Computed values

With r²SCAN+D3(BJ), we obtain for Zr2Ti2SiGe in Imma, #74 an average volume per atom of 17.6 Å³/atom.
Calculations on Ta4CoSi in I422, #97 with MACE-MPA-0 (machine-learned potential) yield an average volume per atom of 15.8 Å³/atom.
With LDA, we obtain for BaSb2As2O11 in R-3m, #166 an average volume per atom of 15.1 Å³/atom.
With PET-OMat-S (machine-learned potential), we obtain for Co4NiPtGa6 in I4/mmm, #139 an average volume per atom of 12.6 Å³/atom.